Simulation summary

TaRu2Ag intermetallic (space group I-4m2, tetragonal) by r2SCAN-L -> computed energy band gap 0.00 eV
Sr2CrO2Cl2 (space group I4/mmm, tetragonal) by PBEsol+SOC (remark: not the ground state) -> computed energy band gap 0.28 eV
SrMo2Si2C (space group P4/mmm) by rev-vdW-DF2 -> computed energy band gap 0.00 eV
indium gallium phosphide In6GaP7 (space group R3m, rhombohedral), lattice fixed to that of In6GaAs7 by BEEF-vdW (remark: doubtful: the gap is so narrow that the bands may be crossed or inverted) -> computed energy band gap 0.05 eV